Task: estimate the r2SCAN meta-GGA result for Sr16LaSc31O64 (space group Cm).
Answer: ΔE$_f$ -3.60 eV atom⁻¹

Task: estimate the r²SCAN+rVV10 result for HfSc$_2$S$_4$ (space group No. 12).
Answer: mean surface energy of the equilibrium morphology 0.72 J/m^2, percentage of total facet area from the dominant form in the equilibrium morphology 62 %, ECS flatness 1.17, elongation ratio of the Wulff shape 1.02, sphericity Ψ of the equilibrium particle shape 0.83 and formation energy of a 5 nm nanoparticle -1.926 eV atom⁻¹

Q: What does HSE06 hybrid DFT give for CuK$_5$Sb$_2$ (space group No. 166)?
A: The calculated band-gap energy is 1.41 eV.

Task: estimate the r2SCAN meta-GGA result for the (010) surface of YFe4Ge2 (space group Pnnm).
Answer: surface formation energy 1.85 J/m^2

Q: What does r2SCAN meta-GGA give for Cs2GeCl6 (space group Fm-3m)?
A: The shear modulus G is 7 GPa and the Young's modulus is 17 GPa.

Task: estimate the r2SCAN meta-GGA result for Ga$_2$Fe$_3$Si$_4$ (space group No. 63).
Answer: lowest formation energy of an A$_B$ + B$_A$ antisite defect pair 0.23 eV

Task: estimate the r2SCAN meta-GGA result for a F interstitial defect (F$_{i}$) in Co$_7$Fe (space group No. 225).
Answer: binding energy of an extra fluorine atom to the host lattice -0.81 eV, excess volume of the cell with one added F atom over the pristine cell 13.2 Å³ and change in total magnetic moment of the cell on adding one F atom 0.99 μ_B

Task: estimate the r²SCANh result for VN (vanadium nitride) (space group No. 139).
Answer: calculated minimum direct band gap 0.93 eV, volumetric mass density 5.91 g/cm³ and energy above the convex hull of competing phases 33 meV per atom
Experiment gives VN (Fm-3m) a density of 6.13 g/cm³ (298 K).